- gaseous LaCl3(thf), name: trichloro(tetrahydrofuran)lanthanum: ωB97X-D3(BJ) shortest centre–ligand La–Cl bond distance 2.621 angstrom, longest La(center)–Cl(ligand) distance 2.632 angstrom, d(La–O) 2.457 angstrom, smallest Cl–La–Cl bond angle 117 degrees, largest Cl–La–Cl bond angle 122 degrees, smallest chlorine–lanthanum–oxygen angle 88 degrees